scalar-relativistic ωB97M-V gives the isolated neutral Mg–Lu diatomic system (lowest state found, referenced to the free atoms) (remark: not checked against measurements) a potential energy of interaction with the atoms 0.25 Å apart of 8134.5 eV, a potential energy of interaction with the atoms 0.3 Å apart of 5185.2 eV, a potential energy of interaction with the atoms 0.35 Å apart of 3433.3 eV, a potential energy of interaction with the atoms 0.4 Å apart of 2372.1 eV, a potential energy of interaction with the atoms 0.45 Å apart of 1693.2 eV and a potential energy of interaction with the atoms 0.5 Å apart of 1232.0 eV.
scalar-relativistic CCSD(T) gives the isolated neutral Zn–Bi diatomic system (lowest state found, referenced to the free atoms) (remark: not checked against measurements) a potential energy of interaction with the atoms 0.8 Å apart of 547.7 eV, a potential energy of interaction with the atoms 0.9 Å apart of 338.9 eV and a potential energy of interaction with the atoms 1 Å apart of 211.1 eV.
scalar-relativistic MP2 gives the isolated neutral Cl–Cd diatomic system (lowest state found, referenced to the free atoms) (remark: not checked against measurements) a potential energy of interaction with the atoms 1.4 Å apart of 21.67 eV, a potential energy of interaction with the atoms 1.5 Å apart of 13.49 eV, a potential energy of interaction with the atoms 1.6 Å apart of 7.914 eV, a potential energy of interaction with the atoms 1.8 Å apart of 1.689 eV, a potential energy of interaction with the atoms 2 Å apart of -0.885 eV and a potential energy of interaction with the atoms 2.2 Å apart of -1.733 eV.
scalar-relativistic Hartree-Fock gives the isolated neutral Na–Mo diatomic system (lowest state found, referenced to the free atoms) (remark: not checked against measurements) a potential energy of interaction with the atoms 1.1 Å apart of 61.05 eV, a potential energy of interaction with the atoms 1.2 Å apart of 41.96 eV, a potential energy of interaction with the atoms 1.3 Å apart of 29.21 eV, a potential energy of interaction with the atoms 1.4 Å apart of 20.22 eV, a potential energy of interaction with the atoms 1.5 Å apart of 14.17 eV and a potential energy of interaction with the atoms 1.6 Å apart of 10.09 eV.